Computed values

crystal & space group & system & measured & functional & remark & result \\
\hline
PdSn & Cmcm & - & - & DFT-LDA & - & softest optical mode frequency at q = 0 (negative if unstable) 73.36 cm^-1 \\
Ga2Te2Se & Cm & - & - & rVV10 & - & cell volume per atom 30.5 Å³ per atom \\
CsNaOsO₄ & I4̄ & - & - & MACE-MPA-0 (machine-learned potential) & - & E_form -1.50 eV atom⁻¹ \\
Y₆LuScO₂ & Fm3̄m & - & - & DFT (PBEsol) & without LO-TO splitting & top zone-centre optical mode 315 cm^-1 \\
HfSn₂PtS₈ & C2/m & - & - & vdW-DF-cx & doubtful: it includes the strain energy of another functional's geometry & E_form -0.77 eV atom⁻¹ \\
CaBr2 & Fm-3m & - & CaBr2 (Pnnm): formation enthalpy -683.3 kJ/mol (298 K) & DFT (PBEsol) & - & E_form -2.14 eV atom⁻¹ \\
SnGeTiO6 & P312 & on the lattice of SnGeSiO6 & - & hybrid DFT (HSE06) & - & theoretical minimum direct energy gap 4.985 eV \\
BaMoN₂ & P4/nmm & - & - & hybrid DFT (HSE06) & - & theoretical band-gap energy 0.00 eV \\
KMgCuS₂ & P2/c & strained +3% in shear between [001] and [010] & - & DFT (r2SCAN) & - & softest optical mode frequency at q = 0 (negative if unstable) 14.94 cm^-1; average electronic part of the relative permittivity 4.011; n_avg (long-wavelength limit, mean over directions) 2.003 \\
Rh2Ru & Immm & - & - & PET-OMAD-S (machine-learned potential) & without LO-TO splitting & top zone-centre optical mode 219 cm^-1 \\
ScPt₂Ga & P6₃/mmc & - & - & r2SCAN+D3(BJ)-ATM & - & E_form -1.12 eV atom⁻¹ \\
ZrMo2AlN4 & P3m1 & - & - & AM05 & - & mean density of states in a window of roughly ±0.2 eV centred on E_F 0.441 states/eV per atom \\